Simulation summary

Within PW6B95-D3(BJ)//ωB97X-D3(BJ), the gas-phase protolysis Ni(Me-amd)2 + HCOOH → Ni(Me-amd)(HCOO) + HMe-amd (HMe-amd: N,N'-dimethylacetamidine, Me-amd: N,N'-dimethylacetamidinate) (remark: the same calculation in ωB97M-V missed its lab check on transition metals' reaction enthalpies; spin-contaminated) is found to have a reaction enthalpy ΔH_r (298 K) of -17.2 kJ mol⁻¹.
the reaction 3 Ni(tmeda)Cl2(g) + 1/2 [AlCl3]2(g) + 9/2 H2(g) → Ni3Al(s) + 3 tmeda(g) + 9 HCl(g) (tmeda: tetramethylethylenediamine) was studied in rev-vdW-DF2 (remark: this method missed its lab check, putting depositions too far uphill), where its reaction energy without zero-point or thermal corrections equals 3.83 eV, its ΔG at 200 °C with each gas at 1 bar equals 0.13 eV, its ΔG at 300 °C with each gas at 1 bar equals -0.57 eV and its ΔG at 400 °C with each gas at 1 bar equals -1.27 eV.
Within PBE0-D3(BJ)/SMD//B3LYP-D4, the aqueous cleavage of the Si-O bond of Si(OH)2-O in the ring Si(OH)2O(SiH2O) (a cluster model of strained SiO2) by HO2⁻ (keeping its O-O bond) (1 M etchant, 3 more waters treated explicitly, associative channel) (remark: this method missed its lab check; the change with temperature is unreliable; another of the molecules may react from a side branch more easily) is found to have a log10 of the Eyring rate constant per bond (s⁻¹) at 80 °C and 1 M etchant of 7.2.
a Si dangling bond back-bonded to three C atoms near the SiO2/4H-SiC(1-100) interface (0.2 Å into the 4H-SiC from interface 1, total charge 0, reaction: Si• + HF → Si-F + H) was studied in LC-ωPBE (remark: one path at one site in one model; the released atom ends up bonded, not free; a higher saddle may be missing; not checked against measurements), where its energy of the transition state with respect to the neutral dangling bond plus free HF equals 0.82 eV.